At the rev-vdW-DF2//r2SCAN+rVV10 level, the reaction NH2* + H2O2 → OOH* + NH3 (surface group's replacement) on amorphous Si2N2O with 1.7 NH2, 3.4 OH and 3.4 NH per nm² (1.18 nm² supercell) (remark: not checked against measurements; one patch of a glass that a learned potential made) shows a pre-reaction adsorption energy, negative when bound of -0.71 eV and a reaction energy at the most stable site found, from separated reactants to separated products of -0.55 eV. At the ωB97M-V//r2SCAN+rVV10 level, Co(CO)3(NO) adsorbed on H-terminated Si(100)-(2×1) with one H per dimer atom (associative (non-dissociative) adsorption at 0.85 nm⁻²) (remark: not checked against measurements; at best metastable, as a reacted form is lower in r2SCAN+rVV10) shows a binding energy to the surface (negative if bound) of -0.38 eV. According to rev-vdW-DF2, the CH3Br adsorbate on Mo(111) has a nearest surface Mo distance from adsorbate Br of 2.74 Å, an intra-adsorbate C–H bond length of 1.09 Å and an intra-adsorbate C–Br bond length of 2.10 Å. According to ωB97M-V//r2SCAN+rVV10, HfCl4 adsorbed on a full inhibitor layer of trimethoxy(propyl)silane (bound by Si(nPr)(OMe)3 + H* → SiC5H13O2* + CH4O; 2.5 per nm²), less one molecule per cell, on OH-terminated amorphous HfO2 (6.7 OH nm⁻²) (surface cell area 1.19 nm²) (remark: not checked against measurements; includes a rearrangement of the surface; one patch of a glass that a learned potential made) has a molecular ΔE_ads (negative for binding) of -1.86 eV. According to transition-state theory with Eckart tunneling on ωB97M-V//ωB97X-D3(BJ), the vapor-phase reaction of the trimethylenemethane complex Ru(TMM)(CO)2 with CH3OH yielding RuH(CH3O)(TMM)(CO)2 (tmm: trimethylenemethane) (remark: this method missed its lab check on rates; may be far slower at low pressure) has a log10 of the high-pressure-limit rate constant (cm³ molecule⁻¹ s⁻¹) at 100 °C of -28.4, a log10 of the high-pressure-limit rate constant (cm³ molecule⁻¹ s⁻¹) at 200 °C of -25.5, a log10 of the high-pressure-limit rate constant (cm³ molecule⁻¹ s⁻¹) at 300 °C of -23.6 and a log10 of the high-pressure-limit rate constant (cm³ molecule⁻¹ s⁻¹) at 400 °C of -22.2. At the ωB97M-V//ωB97X-D3(BJ) level, gaseous Sr(O2CH) (name: (formato)strontium) shows a Sr-centred 5s character of the orbital holding the additional electron in the structurally relaxed anion of 84 %, a weight of the relaxed anion's excess-electron orbital outside the span of the occupied free-atom shells of 13 % and a root-mean-square orbital radius r_rms of the excess electron (relaxed anion) of 3.1 Å. According to ωB97M-V//ωB97X-D3(BJ), the gas-phase dissociative electron attachment e⁻ + AlHMeCl → AlHMe⁻ + Cl (remark: not checked against measurements) has a thermodynamic threshold energy at 0 K of 4.33 eV. At the rev-vdW-DF2 level, PH3 adsorbed on Mo/Si-terminated tetragonal MoSi2(110) shows a nearest surface Mo distance from adsorbate P of 2.46 Å and an intra-adsorbate P–H bond length of 1.43 Å. According to RPBE//rev-vdW-DF2, the (110) surface of Mo3Si [Pm-3n] (outer planes as cut: Mo2/Mo2/Si2/Mo2 at depths of 0.0/0.9/1.7/2.6 Å) (remark: not checked against measurements) has a work function φ of 4.41 eV. According to r2SCAN on r2SCAN+rVV10 geometries, the reaction Si-O + H2O → Si-OH + H-O of one molecule with one Si-O bond in amorphous SiO2 with one OH group per six Si atoms (Si36O75H6 model) (for one 1.62 Å Si–O bond selected for low product energy, attacked Si coordinated by 4 O, leaving O by 2 Si, Si–O–Si angle 152°) (remark: barely checked against measurements; the glass is a bond-switching model; probably about 0.2 eV too low, to judge by coupled cluster on molecules) has a relative TS energy ΔE_TS (w.r.t. the gas-phase reactant and guest-free glass) of 1.04 eV and an E_TS − E(lowest state of the molecule beside the bond) of 1.65 eV. At the DFT-LDA level, a rutile TiO2/SiO2 (100) superlattice (P2/m phase, 1/3 stacking of cation planes, no applied stress, in the undistorted rutile frame) (remark: not checked against measurements) shows a lattice parameter a of 4.300 Å, a b-axis length of 4.261 Å, a c-axis length of 2.718 Å and a volume per f.u. of 24.90 Å³. At the scalar-relativistic r2SCAN level, an isolated neutral Ru–Lu atom pair (lab energies for Ru on stationary Lu, classical scattering off the repulsive wall of the lowest electronic state found) (remark: not checked against measurements) shows a nuclear stopping cross section at 158 eV of 335 eV Å², a nuclear stopping cross section at 473 eV of 685 eV Å², a nuclear stopping cross section at 1578 eV of 1370 eV Å² and a nuclear stopping cross section at 4733 eV of 2330 eV Å². At the r2SCAN meta-GGA level, tetragonal (P42/nmc) ZrO2 with Ce on 6.25% of the cation sites (clamped to the polar phase's (111) plane at +1% biaxial strain, in its own lowest orientation, one quasi-random Zr30Ce2O64 cell) (remark: not checked against measurements) shows a mean electronic dielectric constant of 5.19. According to LAK ΔSCF on r2SCAN geometries, a Ga atom (neighbours O at 1.88, 1.88, 1.97 and 2.02 Å; H at 1.79 Å; nearest metal Zn at 2.94 Å; 1.53 Å from the defect) at an O vacancy holding one H (charge +1; as H on metal; the missing O was bonded to 2 In and 1 Ga; nearest metals Ga at 1.5 Å, In at 2.2 Å, In at 2.7 Å, Ga at 3.5 Å and Ga at 3.6 Å) in amorphous InGaZnO4 (cooled at 270 K/ps) (remark: not checked against measurements; a learned potential made the glass; without the cell's charged background, about 0.2 eV higher per unit of positive charge) has a ΔE_B(Ga 2p) with respect to the pristine-film Ga average of 0.31 eV. At the r2SCAN meta-GGA level, a free-standing (111) nanofilm (thickness 1.23 nm) of CoSi2 [Fm-3m, no. 225] (12-atomic-layer slab, both surfaces Si-terminated, unrelaxed spacing of 0.77 Å to the subsurface Co layer, ordered O adlayer (8.2 atoms/nm²) on the top surface, T = 300 K, transport along [10-1]) (remark: not checked against measurements) shows a ballistic electrical conductance per unit transverse length of 13.0 G₀/nm, a ballistic Landauer conductance per cross-sectional area G/A of 0.820 ×10¹⁵ S/m², a ballistic conductance per area normalized to the bulk value of 1.03, a conductivity ratio σ/σ_bulk assuming equal, constant relaxation times of 0.746 and a ballistic conductance normalised by that of the bare film for the same transport direction of 0.958. According to r2SCAN+rVV10, an α-cristobalite SiO2(101) surface carrying 4.9 fluorine atoms per nm² that has then adsorbed 2.5 HF per nm² (1.63 nm² supercell) (remark: a rebuilt layer, which a real surface needn't reach) has a mean net atomic charge (Bader) before modification, surface O that gains 1 added H neighbors of -1.68 e, an avg. Bader partial charge, surface O carrying 1 added H, after modification of -1.47 e, an average initial length of the O–Si back bonds left unbroken by the modification, for surface O atoms that bond to 1 added H of 1.607 Å and a mean O–Si back-bond length after modification, intact back bonds of surface O bonded to 1 added H of 1.609 Å. According to r2SCAN+rVV10, AlN (wurtzite), Zn content 8.33% and Si content 8.33% of cation sites ((0001)-oriented film at +3% biaxial strain, single Al40Zn4Si4N48 special quasirandom structure) has a crystal density of 3.400 g cm⁻³, an effective frequency of polar phonons polarised perpendicular to c of 604 1/cm and an effective IR-active phonon frequency for E ∥ c of 572 1/cm. At the r2SCAN on r2SCAN+rVV10 geometries level, an F atom (bonded to 2 W of the surface) of reacted SiF4 (split into F3Si (on W) and F (on W)) on bare W(110) (coverage 0.88 per nm²) (remark: other products may be lower) shows a net Bader charge of the fluorine atom in the ground state of -0.73 e, a q_Bader(F) with the core hole (hole charge included) of -0.07 e and an increase in the adsorbate's Bader electron population with the core hole (an overestimate of the charge transfer) of 0.42. According to r2SCAN+rVV10, the band of the antisymmetric N-H stretch of weakly hydrogen-bonded NH2 bonded to Al (4 modes per cell) at the reacting site before the step N-H* + Hf(NMe2)4 → N-Hf(NMe2)3* + HNMe2 on AlN(10-10), with one NH2 on each top Al and one H on each top N (0.9 nm² cell) has an intensity-weighted mean harmonic frequency of 3554 1/cm and a harmonic wavenumber with deuterium substituted for hydrogen of 2613 1/cm. At the HSE06 hybrid DFT level, missing O atom with N added, near the boundary of amorphous Al2O3 on amorphous InGa3Zn2O8 (in the amorphous InGa3Zn2O8, 0.8 Å away from interface 2) (remark: one site in one model) shows a net magnetic moment (spin only) in charge state -1 of 0.00 Bohr magnetons, a shortest bond length of the N atom, to Al, charge state -1 of 1.83 Å and an intrinsic atomic orbital charge, N atom, q = -1 of -0.99 e. At the PBE0-D3(BJ)//ωB97X-D3(BJ) level, gaseous SiF2Cl2 (name: dichlorodifluorosilane) (remark: this method's mean absolute error is over its lab check's limit) shows an adiabatic EA of 0.59 eV. According to r2SCAN-D4//ωB97X-D3(BJ), the gas-phase dissociative ionization e⁻ + OsH2 → OsH⁺ + H + 2 e⁻ (remark: not checked against measurements) has a thermodynamic threshold energy at 0 K of 11.18 eV. According to LAK on r2SCAN geometries, an O atom (bonded to 3 In and 1 Ga; 3.78 Å from the defect) at an O vacancy holding one H (charge -1; as H on metal; the missing O was bonded to 2 In and 1 Zn; nearest metals In at 1.6 Å, In at 2.1 Å, In at 2.2 Å, Zn at 2.6 Å and Zn at 3.1 Å) in amorphous phase of In-Ga-Zn-O with 3:1:1 cation stoichiometry (remark: such values missed their lab check; a learned potential made the glass; it may ionize in a larger cell; metals trap two of the electrons, and in HSE06 such forms are almost never as stable as charge +1; the sign means little, as η is near 1) has a NQCC C_Q for ¹⁷O of -2.35 MHz. At the r2SCAN+rVV10 level, the reaction O-H* + Mo(C6H6)2 → O-Mo(C6H6)(C6H6·H)* on OH/NH-covered β-Si3N4(0001), with 6.0 OH nm⁻² and 6.0 NH nm⁻² (surface cell area 1.50 nm²) (remark: the slab has a lower form) shows a Bader charge on the reacting O atom in the transition state of -1.57 e, a Bader charge on the reacting H atom in the transition state of 0.12 e, a Bader charge on the reacting Mo atom in the transition state of 1.24 e and a Bader charge on the reacting C atom in the transition state of -0.06 e. At the transition-state theory on r2SCAN+rVV10 level, MoCl5 adsorbed on a full inhibitor layer of acetic acid (bound by AcOH + OH* → C2H3O2* + H2O; 5.4 per nm²) on OH-terminated amorphous Al2O3 (7.2 OH nm⁻²) (surface cell area 1.11 nm²) (remark: not checked against measurements; one patch of a glass that a learned potential made; the reference layer relaxed to a lower form; the slab has a lower form; with estimated vibrations) shows an Arrhenius activation energy for molecular desorption (400 °C) of 1.19 eV, a base-10 logarithm of the Arrhenius A factor for non-dissociative desorption in s⁻¹ at 400 °C of 19.4, a base-10 logarithm of the rate constant for desorption of the intact molecule in s⁻¹ at 250 °C of 8.0, a base-10 logarithm of the rate constant for desorption of the intact molecule in s⁻¹ at 400 °C of 10.5 and a base-10 logarithm of the rate constant for desorption of the intact molecule in s⁻¹ at 550 °C of 12.2. According to a mean-field microkinetic model on r2SCAN+rVV10//rev-vdW-DF2 (worse than guessing on published processes), thermal Ir ALD on Ir(211) with CpIr(butadiene) as the precursor and H2O as the co-reactant (doses: 10 Pa for 2 s then 100 Pa for 10 s, with 5 s purges) (remark: this model missed its lab check; every site acts as a step edge in the model; the precursor already loosens a ligand as it lands; the model has no sink for the precursor's carbon, so any that stays limits growth; near this end, the cycles swing, perhaps falsely, and their mean is taken) has a T_low of the atomic layer deposition window, scanned from 50 to 400 °C of 375 °C. At the HSE06 on r2SCAN geometries level, an O atom (bonded to 2 In, 1 Ga and 1 Zn; 3.70 Å from the defect) at interstitial H (charge -1; as a hydroxyl; nearest metals Zn at 2.3 Å, In at 2.5 Å, Ga at 2.6 Å, In at 2.8 Å and In at 3.4 Å) in amorphous phase of In-Ga-Zn-O with 3:2:1 cation stoichiometry (remark: such values missed their lab check; a learned potential made the glass; it may ionize in a larger cell; metals trap two of the electrons, and in HSE06 such forms are almost never as stable as charge +1; the sign means little, as η is near 1) shows a NQCC C_Q for ¹⁷O of 2.57 MHz. At the HISS level, Si dangling bond (two Si and one O back bonds) near the interface of HfO2 on Si(001) with a SiO2 interlayer (0.5 Å into the Si from interface 4, the lower (001) face of Si against SiO2, total charge 0, reaction: Si-H + H2S → Si-SH + H2) (remark: one path at one site in one model; not checked against measurements) shows a ΔE_IS relative to a lone neutral passivated DB and H2S gas of -0.37 eV and a TS energy vs. isolated neutral passivated site + H2S(g) of 1.42 eV. According to ωB97M-V/SMD//B3LYP-D4, the aqueous cleavage of the Si-O bond of Si(OH)3-OAl(OH)2(H2O) (a cluster model of a silicate of Al) by HF (3 further explicit waters, etchant at 1 mol/L, associative path) (remark: this method missed its lab check; includes the metal's uptake of water; the metal may hold too few waters; forms with a further bridge, which can be much lower, were left out) has a relative Gibbs energy of the pre-reactive complex (25 °C, separated reactants as zero) of -16.1 kJ/mol, a G(TS1) − ΣG(isolated reactants) at 25 °C (Si–F bond formation and 2 H transfers) of 42.1 kJ/mol, a relative Gibbs energy of intermediate 1 (adduct, 25 °C, separated reactants = 0) of 32.3 kJ/mol, a second-intermediate free energy referenced to the free reactants (adduct, 25 °C) of 10.1 kJ/mol, a G(TS3, H transfer) − G(isolated reactants) at 25 °C of 28.0 kJ/mol and a Gibbs energy ΔG at 25 °C of the third intermediate (an adduct) referenced to infinitely separated reactants of 22.5 kJ/mol. According to HSE06 ΔSCF on r2SCAN geometries, the (H_i + Al_Hf) complex in ordered Hf0.5Zr0.5O2 [Pc, no. 7] (polar orthorhombic phase, Hf and Zr in alternate (001) planes, charge -2, atom: O with 1 Al at 2.00 Å, 2 Zr at 2.10 to 2.26 Å and 1 Hf at 2.39 Å, 2.0 Å from the defect) (remark: such values missed their lab check) has an oxygen 1s core-electron binding energy minus its value at the same site in the defect-free lattice of -0.62 eV and an O 1s core-level shift with respect to the site-averaged pristine bulk value of -0.37 eV. According to r2SCAN with half a core hole, an O atom (of a hydroxyl; neighbours Ga at 2.05 Å (which has 5 O), In at 2.28 Å (5 O), In at 2.34 Å (6 O); H at 0.991 Å; 0.99 Å from the defect) at interstitial H (charge +1; as a hydroxyl; nearest metals Ga at 2.4 Å, Zn at 2.6 Å, In at 2.6 Å, Ga at 2.7 Å and Zn at 2.9 Å) in amorphous phase of In-Ga-Zn-O with 1:3:2 cation stoichiometry (remark: such values missed their lab check; a learned potential made the glass) has an O K-edge absorption onset shift relative to the same atom without the defect of 1.62 eV and a defect-induced shift of the same atom's O K-edge absorption centroid of 1.10 eV. According to RPBE//rev-vdW-DF2, dissociation of adsorbed H2 into 2 adsorbed H atoms on Al/Co-terminated CoAl(110) (remark: not checked against measurements) has a Δ_rE for separately adsorbed species of -1.20 eV.